crystal & symmetry & case & theory & calculated smallest direct gap [eV] \\
\hline
HfSnCl6 & #149 & under 3 GPa & LDA & 2.813 \\
Ge4SSe2Te & #6 & - & HSE & 1.264 \\
YSc2InN4 & #10 & uniaxially strained by +1% along [001] & HSE & 1.879 \\
BaSrZr2O6 & Amm2 & +3.6% biaxial strain in the (001) plane, other dimensions held & HSE06@PBE & 5.231 \\